First-principles data

According to WC, TiScO₃ (R3c, No. 161) has an electronic density of states near the Fermi level (within about 0.2 eV) of 0.444 states/eV per atom, a spin polarisation near the Fermi level of 8.97 % and a maximum local spin moment of 0.507 μB.
According to LAK, Ti₃Pb (P6₃/mmc, No. 194) (lattice parameters set to Ti₃Sn values) has an electronic density of states near the Fermi level (within about 0.2 eV) of 0.937 states/eV per atom.